Simulation summary

1. PbY2I2 in P-3m1, no. 164: r2SCAN+rVV10 heat of formation -1.3 eV atom⁻¹
2. Ca2BiN in Cmcm, no. 63: r2SCAN+rVV10 calculated band gap E_g 0.0 eV
3. K2CuP in Cmcm, temperature: 600, doping: 21: a relaxation time of 10 fs in r2SCAN with spin-orbit coupling power factor S²σ at optimal electron doping at 600 K for a relaxation time of 10 fs 10.3 μW/(cm K²), power factor S²σ at optimal hole doping at 600 K for a relaxation time of 10 fs 19.7 μW/(cm K²)
4. NaPd3Sn2 in P6mm, no. 183: phonons alone in r2SCAN, at 300 K electronic mean free path ℓ at T = 300 K calculated with r²SCAN 6.2 nm
5. GeI2 in R-3m, no. 166: r2SCAN+D4 static dielectric constant κ 43
6. NaBa2Nb3O10 in I-4m2, no. 119: r²SCAN heat of formation -3.0 eV atom⁻¹
7. K4BaSi3O9 in Ama2, no. 40: r²SCAN magnetic moment per atom 0.0 μ_B/atom
8. Mg2Al in P-62m, no. 189: GGA-PBE cell volume per atom 21 Å³ per atom